First-principles data

HSE06@PBE run on hexagonal S1 Se2 Sr3 [P-6m2, #187] finished: calculated energy band gap = 3.15 eV
PBE run on ScNaF4 [R-3m] finished: calculated energy band gap = 6.10 eV